DFT results

crystal, space group, system, method, result
CuPN2, I-42d, "Ga dopant on a P site (GaP), 1 in 8", AK13, cell spin magnetic moment 2 μB; max. atomic spin moment ms 0.203 μB
MgZnO2, P-421m, "neutral missing Zn atom (VZn) (site 1 of 2), 32-atom cell, from the pure elements", MACE-MPA-0+D3(BJ) (machine-learned potential), defect formation energy 4.8 eV